First-principles data

Formula; Case; Functional; Remark; Initial-state O 1s binding-energy shift from the perfect crystal (one atom 3.1 Å from the defect's centre, the higher in value of 2 sorts there) [eV]; Initial-state O 1s binding-energy shift from the perfect crystal (one atom 3.4 Å from the defect's centre, the lower in value of 2 sorts there) [eV]; Initial-state O 1s binding-energy shift from the perfect crystal (one atom 3.4 Å from the defect's centre, the higher in value of 2 sorts there) [eV]; Initial-state O 1s binding-energy shift from the perfect crystal (one atom 3.5 Å from the defect's centre) [eV]; Initial-state O 1s binding-energy shift from the perfect crystal (one atom 4.2 Å from the defect's centre) [eV]; Initial-state O 1s binding-energy shift from the perfect crystal (one atom 5.4 Å from the defect's centre) [eV]
monoclinic ZrO2; silicon-nitrogen pair (Si_{Zr}–N_{O}), net charge +3, at the O lattice position having 3 Zr atoms 2.05 to 2.16 Å away; r2SCAN; such values missed their lab check; 0.65; 0.47; 0.59; 0.90; 0.48; 0.76